DFT results

When Ba3Sr3Au4Al4O10 [R3] (element: Au) is calculated with r2SCAN, harmonic, the root-mean-square displacement of Au along one axis at 298 K by r2SCAN is 0.142 Å.